SCAN run on Nb3CN2 [Pmmn, orthorhombic], under biaxial strain of -3% in the (001) plane finished: D(E) averaged from about 0.4 eV below to about 0.4 eV above E_F = 0.431 states/eV per atom, strain-induced change in total energy = 33.29 meV per atom, average of the two in-plane principal stresses (tension taken as positive) = -16.46 GPa
PW91 run on rhombohedral perovskite KNbO3 finished: calculated bandgap = 2.18 eV
PBE run on Ca5Fe2Cd [I4/mcm] finished: unit cell dimension a = 7.832 Å, c lattice constant = 15.25 Å
SevenNet-l3i5 (machine-learned potential) run on GaAlBi2 [R3m, rhombohedral] finished: cell volume per atom = 33.7 Å³ per atom
PBE+D3(BJ) run on WSeTe [P-6m2, hexagonal] finished: calculated lowest direct bandgap = 0.756 eV
PBE+U run on K2V2Sb2O7 [P-3m1, trigonal] finished: heat of formation = -2.09 eV per atom
optB88-vdW run on ZrHfSiO6 [P2, monoclinic], pressure: 0.5 GPa finished: effective mass of electrons = 0.60 mₑ
rigid-ion Morse (force field) run on Mg2ZnO3 [P-3m1, trigonal], +2% uniaxial strain parallel to [0001] finished: strain-induced change in total energy = 3.222 meV per atom, uniaxial stress σ (positive in tension) = 5.566 GPa
r2SCAN run on Rb2Pt3S4 [Fmmm, orthorhombic], cell parameters taken from Rb2Ni3S4 finished: mean NN distance = 2.561 Å, ⟨d⟩ from the Pt site to its 4 NNs = 2.339 Å
r2SCAN run on AgHF2 [R-3m, rhombohedral] finished: cell volume per atom = 14.0 Å³ per atom
PBEsol run on RuZrTiN3 [P3m1], on the lattice of HfZrTiN3 finished: mean NN distance = 2.120 Å, ⟨d⟩ from the Ru site to its 6 NNs = 2.211 Å
PBE run on Hf3Ti2N5 [I4/mmm] finished: heat of formation = -1.90 eV per atom
MACE-MPA-0 (machine-learned potential) run on K3SbTe4 [R3c], -2.4% uniaxial strain along [11-20], other dimensions held (remark: doubtful) finished: strain-induced change in total energy = 1.146 meV per atom, uniaxial stress σ (positive in tension) = -0.380 GPa
PET-OMAD-S (machine-learned potential) run on YSc3InN5 [Cm, monoclinic] finished: lowest optical-branch frequency at the BZ center (negative for an imaginary mode) = 113.8 cm-1
PBEsol run on Ge5SiN8 [R-3m, rhombohedral] finished: direction-averaged hole mass m_h (harmonic mean) = 0.744 mₑ, arithmetic mean of the Voigt and Reuss shear moduli = 179.3 GPa, E_VRH = 432.3 GPa, C11 = 525.2 GPa, C12 = 126.7 GPa
PBE run on Ga4N2PAs [P3m1, trigonal], +2.25% uniaxial strain parallel to [0001] finished: average lateral strain = -0.504 %
r2SCAN+D3(BJ) run on W2SSe3 [C2/m], +3% biaxial strain in the (100) plane, other dimensions held finished: mean NN distance = 2.488 Å, distance from selenium to the closest atom in its first coordination shell = 2.546 Å, first-shell Se bond distance (max.) = 2.564 Å
PET-MAD-S 1.6 (machine-learned potential) run on RuSi [P2_13, cubic], cell parameters taken from CoSi finished: longitudinal wave speed c_L in a polycrystal = 8.393 km s⁻¹, transverse wave speed c_T in a polycrystalline solid = 4.302 km s⁻¹, Debye temperature derived from elastic moduli = 655.4 K
PET-OMAD-S (machine-learned potential) run on Zn3S2Te [P3m1, trigonal] finished: lowest optical-branch frequency at the BZ center (negative for an imaginary mode) = 42.08 cm-1
GFN1-xTB (tight binding) run on W7Nb [C2/m, monoclinic] finished: cell volume per atom = 16.7 Å³ per atom
LDA run on Ba2Zr2Co3O8 [I4/mmm] finished: net magnetic moment μ = 0.18 μB/atom
revPBE run on Na4NiPdAs4 [C2/m, monoclinic] (remark: doubtful: it includes the strain energy of another functional's geometry) finished: heat of formation = -0.39 eV per atom
GFN1-xTB (tight binding) run on ZrTi7N8 [P2/m, monoclinic], +3.6% uniaxial strain parallel to [001] finished: cell volume per atom = 9.4 Å³ per atom
PBEsol run on TaCrN2 [P-6m2] finished: D(E) averaged from about 0.2 eV below to about 0.2 eV above E_F = 0.601 states/eV per atom, average band velocity magnitude at E_F = 2.128 10⁵ m/s, spin polarisation of the electronic states near the Fermi level = 61.45 %, maximum local spin moment = 0.674 μB